Calculated properties

According to HISS, an As-on-Si substitution (As_Si) in V₆RhSi [Pm-3] (sublattice concentration 1/4) has a density of states within about 0.4 eV of the Fermi level of 0.665 states/eV per atom.
At the SG4 level, Ta₄Pt₂CoNiCu₄Al₄ [I-42m] shows a density of states within about 0.4 eV of the Fermi level of 0.425 states/eV per atom and an energy of mixing from Ta2PtNiCu2Al2 and Ta2PtCoCu2Al2 in the P-4m2 structure of -0.169 meV/atom.
According to r2SCAN+rVV10, Sc₂PdCu [Fm-3m] has a density of states within about 0.4 eV of the Fermi level of 0.658 states/eV per atom.
According to r2SCAN meta-GGA, V6IrGe [Pm-3] has a density of states within about 0.4 eV of the Fermi level of 0.947 states/eV per atom.
According to DFT-LDA, Br substituting for Te in PbTe2 [I4/mcm] (1 in 16) has a density of states within about 0.4 eV of the Fermi level of 0.259 states/eV per atom.
At the r2SCAN+rVV10 level, a neutral Pt vacancy defect (VPt) (next to 2 Fe, 6 Ni and 4 Pt) in FePt₆Ni₅ [Cmmm] (36-atom host supercell) shows a density of states within about 0.4 eV of the Fermi level of 0.818 states/eV per atom, a spin polarisation near the Fermi level of -53.21 %, a net spin moment of the cell of 30.09 μB and a largest spin moment on one atom of 3.469 μB.
According to DFT (PBEsol), O substituting for B in AlB2 [P6/mmm] (2.08% O) has a density of states within about 0.4 eV of the Fermi level of 0.129 states/eV per atom.
According to DFT-LDA, W substituting for In (site 1 of 2) in In3Te4 [R-3m] (1 in 12) has a density of states within about 0.4 eV of the Fermi level of 0.441 states/eV per atom.
According to r2SCAN meta-GGA, a Ga-on-Co substitution (GaCo) (12-fold site) in Co₄Al₅Si [P-1] (sublattice concentration 1/12) has a density of states within about 0.4 eV of the Fermi level of 0.536 states/eV per atom.
At the HSE12s level, a neutral Sr vacancy defect (VSr) (16-fold site) in Sr₂Pd₅P₂ [P4/mmm] (36-atom host supercell) shows a density of states within about 0.4 eV of the Fermi level of 0.338 states/eV per atom.
According to r2SCAN meta-GGA, a Hf-on-In substitution (HfIn) (6-fold site) in Pt₂In₃ [P-3m1] (sublattice concentration 1/18) has a density of states within about 0.4 eV of the Fermi level of 0.257 states/eV per atom.
At the r2SCAN meta-GGA level, a neutral Pt vacancy defect (VPt) in PtAu₇ [Fm-3m] (32-atom host supercell) shows a density of states within about 0.4 eV of the Fermi level of 0.289 states/eV per atom.
According to r2SCAN+rVV10, a Be-on-Ni substitution (BeNi) in perovskite LaNiO₃ [R-3c] (12.5% Be substitution) has a density of states within about 0.4 eV of the Fermi level of 0.072 states/eV per atom, a spin polarisation near the Fermi level of 77.98 %, a net spin moment of the cell of 6 μB and a largest spin moment on one atom of 1.335 μB.
According to r2SCAN meta-GGA, a Nb-on-W substitution (NbW) (next to 2 Ge and 8 Si) in WMoGeSi₃ [P4/mmm] (sublattice concentration 1/8) has a density of states within about 0.4 eV of the Fermi level of 0.165 states/eV per atom.
At the r2SCAN meta-GGA level, Na substituting for Ca in Ca2Zn3InGa4 [C222] (1 in 6) shows a density of states within about 0.4 eV of the Fermi level of 0.298 states/eV per atom.
According to DFT (PBEsol), TiCoNiZn [I-4m2] has a density of states within about 0.4 eV of the Fermi level of 0.584 states/eV per atom.
At the PBEsol+U level, MnSnSb₂O₈ [Cmmm] (remark: not the ground state) shows a density of states within about 0.4 eV of the Fermi level of 0.135 states/eV per atom, a spin polarisation near the Fermi level of 92.06 % and a largest spin moment on one atom of 4.576 μB.
At the r2SCAN+D3(BJ) level, NbTeSe [Cm] shows a density of states within about 0.4 eV of the Fermi level of 0.729 states/eV per atom and an energy of mixing from NbSe2 and NbTe2 in the R3m structure of 9.370 meV/atom.
According to DFT (PBEsol), a Mo-on-Ti substitution (Mo_Ti) in TiV₅Pd₂ [P-4m2] (sublattice concentration 1/4) has a density of states within about 0.4 eV of the Fermi level of 1.256 states/eV per atom.
At the r2SCAN meta-GGA level, Ti₆Ga₂C [P-62m] shows a density of states within about 0.4 eV of the Fermi level of 0.765 states/eV per atom.
According to OFR2, Zr₂Ta₂AlC₃ [P3m1] has a density of states within about 0.4 eV of the Fermi level of 0.336 states/eV per atom.
At the DFT (PBEsol) level, a neutral Au vacancy defect (VAu) in CaLaAuCu [F-43m] (32-atom host supercell) shows a density of states within about 0.4 eV of the Fermi level of 0.694 states/eV per atom.
At the vdW-DF-cx level, the neutral In self-interstitial (Inᵢ) in Y₄Ni₂InSn₄ [P-1] (33-atom host supercell) shows a density of states within about 0.4 eV of the Fermi level of 0.527 states/eV per atom.
At the HSE12s level, PtBiSe [P2₁3] shows a density of states within about 0.4 eV of the Fermi level of 0.361 states/eV per atom.